ωB97M-V/C-PCM//B3LYP-D4 run on aqueous cleavage of the Si-O bond of Si(OH)3-OB(OH)3⁻ (a cluster model of borosilicate glass) by HF with HCl, 3 further explicit waters, etchant at 1 mol/L, its parts already together, associative path (remark: this method missed its lab check) finished: ΔG(separated reactants → adduct Int4) at 25 °C = -43.1 kJ mol⁻¹, Gibbs free energy of the fifth transition state (Si–O bond cleavage) relative to the separated reactants at 25 °C = -41.8 kJ mol⁻¹, ΔG(separated reactants → product complex) at 25 °C = -71.2 kJ mol⁻¹
LAK on r2SCAN geometries run on amorphous phase of In-Ga-Zn-O with 5:1:6 cation stoichiometry, O atom (bonded to 2 In and 2 Zn; 3.36 Å from the defect) at an O vacancy (charge 0; the missing O was bonded to 4 Zn; nearest metals Zn at 1.5 Å, Zn at 1.6 Å, Zn at 1.7 Å, Zn at 2.9 Å and Zn at 3.2 Å) (remark: such values missed their lab check; a learned potential made the glass) finished: ¹⁷O NMR quadrupolar coupling parameter C_Q = 4.97 MHz
HSE06 on r2SCAN+rVV10 geometries run on vacancy-compensated Tm-doped HfO2 (monoclinic, P21/c) with 6.25% Tm on cation sites and 1.56% vacancies on O sites, stress-free, one quasi-random Hf30Tm2O63 cell (remark: not checked against measurements; 4f levels left out) finished: calculated bandgap (counting any defect levels) = 5.13 eV
DFT (r2SCAN) run on amorphous phase of In-Ga-Zn-O with 1:4:1 cation stoichiometry, 14 non-hydroxyl O atoms (those within 4 Å of the defect) at interstitial H (charge +1; as a hydroxyl; nearest metals Zn at 2.4 Å, Ga at 2.6 Å, In at 2.7 Å, Ga at 2.9 Å and Ga at 3.3 Å) (remark: not checked against measurements; a learned potential made the glass; without the cell's charged background, about 0.2 eV higher per unit of positive charge) finished: average initial-state O 1s BE shift vs. the same atoms in the defect-free cell = 0.08 eV
r2SCAN-D4/SMD//B3LYP-D4 with no outer waters and a literature proton hydration energy run on acid dissociation [Y(C2H4NO2)(H2O)6]²⁺ ⇌ [Y(C2H4NO2)(OH)(H2O)5]⁺ + H⁺ in water, ligand, in any protonation state: glycinate (remark: the same calculation in ωB97M-V/SMD missed its lab check; the method's mean absolute error on like measurements is 4.0 log units) finished: acid dissociation exponent at 25 °C = 8.5
r2SCAN with semicore states run on amorphous phase of In-Ga-Zn-O with 3:1:1 cation stoichiometry, O atom (bonded to 2 In and 1 Ga at 1.81 to 2.18 Å), defect-free, quenched sample 6 (remark: such values missed their lab check; a learned potential made the glass) finished: ¹⁷O NMR quadrupolar coupling parameter C_Q = 4.82 MHz
transition-state theory on r2SCAN+rVV10 run on InGaZnO4 in the amorphous state, reaction Ga-O + CH3OH → Ga-OCH3 + H-O of one molecule with one Ga-O bond, at one 1.86 Å bond picked as typical, with the attacked Ga bonded to 5 O, and the leaving O to 2 Ga, 1 In and 1 Zn at angles of 91°, 100° and 158° to the bond (remark: not checked against measurements; a learned potential made the glass; other bonds change too; the search is unsure in glasses with a metal; the attacked bond doesn't fully break; no tunnelling or back reaction) finished: log10 of the first-order rate constant in s⁻¹ at 400 °C for a molecule adjacent to the bond = 7.7, log10 of the first-order rate constant in s⁻¹ at 900 °C for a molecule adjacent to the bond = 10.0
DFT (PBEsol) run on Mo (Im-3m), S on Mo's site at the ⟨100⟩ edge dislocation, Burgers vector ⟨100⟩, line along ⟨011⟩, glide plane (011), one defect per 8.9 Å of line (remark: the same calculation in r2SCAN missed its lab check in other metals) finished: binding energy to the dislocation (positive = attractive) = 2.83 eV
HSE06 ΔSCF on r2SCAN geometries run on amorphous phase of In-Ga-Zn-O with 10:1:1 cation stoichiometry, In atom (with a share of the trapped electrons; neighbours O at 2.18, 2.19 and 2.29 Å; H at 1.86 Å; nearest metal Ga at 2.76 Å; 1.4 Å from the defect) at an O vacancy with one H 2.5 Å away (charge -1; as H on metal; the missing O was bonded to 2 In and 1 Ga; the metals nearest to the vacant site are In at 1.4 Å, Ga at 1.6 Å, In at 2.2 Å, In at 3.2 Å and In at 3.5 Å) (remark: not checked against measurements; a learned potential made the glass; metals trap two of the electrons, and in HSE06 such forms are almost never as stable as charge +1; without the cell's charged background, about 0.2 eV higher per unit of positive charge) finished: In 3d core-level shift (CLS) from the mean In binding energy in the pristine film = 0.08 eV
r2SCAN+rVV10//rev-vdW-DF2 run on atomic Cl adsorbed on Al-terminated θ-CuAl2(001) precovered with 6.2 C2H5 per nm², 1.46 nm² cell (remark: the same calculation in rev-vdW-DF2 missed its lab check on clean surfaces; the surface itself rearranges; the layer has a lower arrangement that the search missed) finished: Ead (negative = bound) = -3.55 eV, ΔE_ads relative to the clean surface (positive = weaker adsorption) = 0.36 eV
DD-PBE0 on HSE06 geometries run on wurtzite GaN (P63mc), Mg on Ga's site next to P on N's site, charge 0, spin 1/2, about C3v symmetry, nucleus: Ga with 3 N at 1.92 to 1.95 Å and 1 P at 2.23 Å, 2.23 Å from the atom with the most spin, mean of 3 alike finished: Voronoi spin population of the atom = 0.010 electrons
ωB97M-V/SMD//B3LYP-D4 with 12 explicit outer waters plus a DLPNO-CCSD(T) correction found without them run on aqueous [As(HPO4)(OH)4]⁻ ⇌ [AsO2(HPO4)(OH)]²⁻ + H2O + H⁺, ligand, in any protonation state: phosphate (remark: the same calculation in ωB97M-V/SMD missed its lab check; the method's mean absolute error on like measurements is 1.9 log units) finished: acid dissociation exponent at 25 °C = -3.2
PBEsol on r2SCAN geometries run on VN (vanadium mononitride) (P-6m2, #187), In_V, rich limits set by the pure elements or spontaneous vacancies, ignoring other compounds (remark: not checked against measurements; a structure wasn't relaxed in its final electronic state) finished: solution energy of In under V-rich conditions, relative to bulk In = 6.87 eV, solution energy of In under N-rich conditions, relative to bulk In = 4.11 eV
HSE06 on r2SCAN geometries run on amorphous phase of In-Ga-Zn-O with 1:3:6 cation stoichiometry, Ga atom (neighbours O at 1.82, 1.89 and 1.93 Å; nearest metal Zn at 2.72 Å; 2.33 Å from the defect) with the most spin in its sphere at an O vacancy holding one H (charge 0; as H on metal; the missing O was bonded to 1 In, 2 Ga and 1 Zn; nearest metals Zn at 1.7 Å, Ga at 1.9 Å, Ga at 2.3 Å, In at 2.7 Å and Ga at 3.2 Å) (remark: not checked against measurements; a learned potential made the glass; it may ionize in a larger cell; this method's Ga and In couplings were 30 to 70% too small in two measured radicals; the isotropic part lacks core polarization; this form is never the stable one in HSE06) finished: isotropic ⁶⁹Ga hyperfine interaction A_iso = 2323 MHz, smallest-magnitude ⁶⁹Ga A-tensor principal value = 2257 MHz, intermediate-magnitude ⁶⁹Ga A-tensor principal component = 2263 MHz, largest-magnitude ⁶⁹Ga A-tensor principal component = 2447 MHz
binary-encounter-Bethe (BEB) theory on G0W0 levels//ωB97X-D3(BJ) run on gaseous LaH(NEtMe)2, name: bis(ethylmethylamido)hydridolanthanum (remark: not checked against measurements) finished: total electron-impact ionization cross section Q_ion(8 eV) = 0.0864 Å², total electron-impact ionization cross section Q_ion(10 eV) = 1.56 Å², total electron-impact ionization cross section Q_ion(12 eV) = 3.41 Å², total electron-impact ionization cross section Q_ion(15 eV) = 6.83 Å², total electron-impact ionization cross section Q_ion(20 eV) = 13.5 Å², total electron-impact ionization cross section Q_ion(30 eV) = 22.6 Å²
r2SCAN+rVV10 run on bare (100) face of TiN, C atom (in C3H8N; bonded to 2 H, N and C) of the adsorbed product of the step Zr(NEtMe)4 → Zr(NEtMe)3* + NEtMe*, coverage 0.86 per nm² (remark: the product may have lower forms) finished: C-H bond distance = 1.10 Å, C-N bond distance = 1.44 Å, carbon–carbon bond length = 1.53 Å, height relative to the topmost heavy atom of the surface before adsorption = 2.8 Å
transition-state theory on HSE06-D3(BJ)//r2SCAN+rVV10 run on (101) face of α-cristobalite (SiO2) bearing 4.9 single silanols (≡Si–OH) per square nanometre, reaction O-SiH2(NHtBu)* + N2O → O-SiH(NHtBu)(OH)* + N2 (oxidant's insertion; following O-H* + SiH2(NHtBu)2 → O-SiH2(NHtBu)* + tBuNH2; the grafted Si is bonded to one O of the surface), 1.63 nm² cell (remark: not checked against measurements; a lower path may exist) finished: lg(r/s⁻¹) per vacant site for reaction from the gas phase at 100 °C and 1 Torr = -22.6, lg(r/s⁻¹) per vacant site for reaction from the gas phase at 200 °C and 1 Torr = -17.1, lg(r/s⁻¹) per vacant site for reaction from the gas phase at 300 °C and 1 Torr = -13.5, lg(r/s⁻¹) per vacant site for reaction from the gas phase at 400 °C and 1 Torr = -10.9, base-10 log of the elementary-step rate constant, in s⁻¹, from the adsorbed initial state at 100 °C = -15.6, base-10 log of the elementary-step rate constant, in s⁻¹, from the adsorbed initial state at 200 °C = -9.5
PBE0-D3(BJ)/SMD//B3LYP-D4 run on aqueous oxidation of the Si-P bond of SiH2(OH)-PH2 (a cluster model of phosphorus-doped silicon) by peracetic acid with HF, 3 further explicit waters, etchant at 1 mol/L, its parts already together, multistep oxidation (remark: this method missed its lab check; a lower path may exist) finished: effective activation Gibbs energy at 25 °C (maximum rise above the lowest preceding minimum, reactants included) = 75.3 kJ mol⁻¹, log10 of the per-bond transition state theory rate in s⁻¹ at 25 °C with 1 M preformed etchant complex = -0.4
r2SCAN with semicore states run on amorphous In-Ga-O with In:Ga = 3:1, Ga atom (bonded to 4 O at 1.79 to 1.89 Å), defect-free, quenched sample 5 (remark: such values missed their lab check; a learned potential made the glass) finished: nuclear quadrupole coupling constant C_Q of ⁷¹Ga = -16.2 MHz
DFT (PBEsol) run on wurtzite AlN doped with Si (6.25% of cation sites), charge-compensated by cation vacancies (2.08% of cation sites), (0001) film at -3% biaxial strain, one quasi-random Al44Si3N48 cell, uniform polarization reversal through the layered hexagonal structure (remark: the same calculation in r2SCAN+rVV10 missed its lab check; real films switch at far lower fields) finished: ideal coercive field from the steepest point of the switching energy profile, forward = 46.1 MV/cm, Ec,int from the path's maximum slope, backward direction = 46.3 MV/cm
RPBE on r2SCAN geometries run on Mo3Al (Pm-3n, #223), vanadium incorporated on the Mo sublattice, rich limits set by the pure elements or spontaneous vacancies, ignoring other compounds (remark: not checked against measurements) finished: solution energy of V under Mo-rich conditions, relative to bulk V = -0.15 eV, solution energy of V under Al-rich conditions, relative to bulk V = -0.46 eV
DFT (PBEsol) run on clean Ru(0001) surface, band of the Mo-F stretch of F bonded to Mo and Ru (the higher in wavenumber of 2 such; one mode per cell) at the reacting site after the step MoF6 → MoF5* + F*, 1.0 nm² cell (remark: the product may have lower forms) finished: mean internuclear distance r of the bonds taking part in the stretch = 1.976 Å
DFT (r2SCAN) run on N interstitial near the amorphous SiO2/amorphous InGaZnO4 interface, 1.8 Å into the amorphous InGaZnO4 from interface 2, bonded to 1 Ga + 2 O at charge +3, bonded to 1 In + 1 O + 1 Si + 1 Zn at charge -1 (remark: one site in one model; not converged with the cell's size; the same calculation in HSE06 missed its lab check) finished: effective correlation energy U_eff at charge state +2 = 0.23 eV, effective correlation energy U_eff at charge state +1 = 0.47 eV
B3LYP-D4/C-PCM run on intermediate in the aqueous cleavage of the Hf-O bond of HfF3-OSi(OH)3 (a cluster model of a silicate of Hf) by HF with H3O⁺, 3 further explicit waters, etchant at 1 mol/L, its parts already together, a path on which the metal first binds the new group; at this point: with the bond whole and a new group other than water on the metal finished: hafnium–oxygen separation along the bond to the leaving group = 2.318 Å
DFT (r2SCAN) run on NbB2 (P6/mmm), Ir migration by the vacancy mechanism, on Nb's site, paired with a vacancy of Nb (remark: not checked against measurements; the ideal crystal is unstable in this method; an upper bound; activation energies built on it missed their lab check) finished: Em in the (001) plane = 4.50 eV, upper bound on the barrier to 3D long-range migration, Em = 7.60 eV, highest transition-state energy among the impurity hops, referenced to the ground-state impurity–vacancy complex = 1.49 eV
HISS run on silicon dangling bond with one oxygen and two silicon neighbors close to the interface of a HfO2/SiO2 bilayer on Si(001) (model 2), 0.5 Å into the Si from interface 4, the lower (001) face of Si against SiO2, total charge 0, reaction: Si-H → H in one of that atom's back bonds (remark: one path at one site in one model; the same calculation in HSE06 missed its lab check) finished: forward activation energy = 2.26 eV, energy of the transition state relative to the final state = 0.16 eV, energy of reaction (final minus initial state) = 2.10 eV
HSE06 on r2SCAN geometries run on amorphous Ga-Zn-O with Ga:Zn = 1:2, O atom (bonded to 1 Ga and 2 Zn; 3.22 Å from the defect) at an O vacancy (charge +2; the missing O was bonded to 1 Ga and 2 Zn; nearest metals Zn at 2.4 Å, Ga at 2.4 Å, Zn at 3.0 Å, Zn at 3.2 Å and Zn at 3.5 Å) (remark: such values missed their lab check; a learned potential made the glass) finished: ¹⁷O NMR quadrupolar coupling parameter C_Q = 5.30 MHz
hybrid DFT (HSE06) run on 4H-carborundum (P63mc, #186), Va_Si-O_i associate, on the hexagonal site of Si, net spin 1 μB at charge +1 and 0 μB at charge 0 (remark: the same atoms are lower as another defect; the spin is unsure; may be a broken-symmetry spin state; the carrier changes its orbital on the way; such barriers missed their lab check, and real ones can be far lower) finished: Marcus barrier height for electron trapping at the defect with charge +1 = 0.89 eV, classical barrier to hole trapping by the defect in charge state 0, from configuration-coordinate curves = 0.07 eV, Eb (Marcus), hole capture, q = 0 = 0.00 eV
harmonic transition-state theory on r2SCAN+rVV10//rev-vdW-DF2 run on the reaction SiH3N(CH3)2* → N(CH3)2* + SiH3* on Si-terminated MnP-type RhSi(011) (axes b < a < c) precovered with 7.6 Cl per nm², 1.58 nm² cell (remark: the same calculation in rev-vdW-DF2 missed its lab check on clean surfaces' barriers; the layer rearranges into a higher form than its reference, and a lower one may exist; may be too fast, as any rise to the separated fragments isn't counted) finished: log10(kf/s⁻¹) at 200 °C = 7.8, log10(kf/s⁻¹) at 300 °C = 8.7, log10(kf/s⁻¹) at 400 °C = 9.3
RPBE ΔSCF on r2SCAN+rVV10 geometries run on bare C54-TiSi2(001), surface Ti atom (bonded to 8 Si, and to N of the adsorbate; 0.1 Å above the adsorbate-free surface's top heavy atom) beside intact adsorbed MeNH2, coverage 0.64 per nm² (remark: its lab check passed, but had no case like this; the thin slab distorts; the surface is metastable, as it has a lower form) finished: XPS chemical shift of Ti 2p3/2 from the substrate component = 0.61 eV
harmonic transition-state theory on rev-vdW-DF2 run on the reaction Ru(C6H6)(chd)* → Ru(cyclo[CCHCHCHCHCH])(chd)* + H* on Al-terminated RuAl(100) precovered with 1.2 chd per nm², 1.61 nm² cell, chd: 1,3-cyclohexadiene (remark: this method missed its lab check on clean surfaces' barriers; the barrier may be too low, as DFT didn't follow the whole path; any barrier to entering the layer is left out; may be too fast, as any rise to the separated fragments isn't counted) finished: log₁₀ of the reaction probability per gas-surface collision at 300 °C, without blocking by the layer = -3.7
HSE06 ΔSCF on r2SCAN+rVV10 geometries run on amorphous HfO2 with 6.7 F per nm², F atom (bonded to Xe) of intact adsorbed XeF2, coverage 0.84 per nm² (remark: not checked against measurements; one small patch, and a learned potential made the glass; the surface is metastable, as it has a lower form; at best metastable, as a reacted form is lower; less sure, as electrons probably drifted into a level that the hole pulls down) finished: F 1s binding energy shift relative to F bonded to Xe in gas-phase XeF2 = -0.13 eV